compound & system & theory & remark & d_min(N–C) [Å] & longest N–C bond length [Å] & distance from adsorbate N to the bonded surface Ga atom [Å] & perpendicular height above the outermost heavy atom of the adsorbate-free substrate [Å] \\
\hline
bare β-Ga2O3(010) & N atom (in C2H6N; bonded to 2 C, and to Ga of the surface) of reacted SiH(NMe2)3 (split into C4H12N2Si (on Ga and O), H (on Ga) and C2H6N (on Ga)), coverage 0.73 per nm² & r²SCAN+rVV10 & the surface is metastable, as it has a lower form; other products may be lower & 1.40 & 1.46 & 1.89 & 1.7 \\